First-principles data

HSE predicts that orthorhombic K₂LiNbO₄ (Cmc2₁, orthorhombic) has a calculated VBM–CBM gap of 5.43 eV.
HSE predicts that triclinic SbCl₅·H₂O (P1, triclinic) has a calculated VBM–CBM gap of 3.84 eV.
r²SCAN predicts that MgRu2ZnGa2Ge2 (Pmn21) has a calculated VBM–CBM gap of 0.00 eV.
an optimally tuned hybrid with spin-orbit coupling gives orthorhombic Ca₂RuH₄ (Cmcm, orthorhombic) a calculated VBM–CBM gap of 1.31 eV.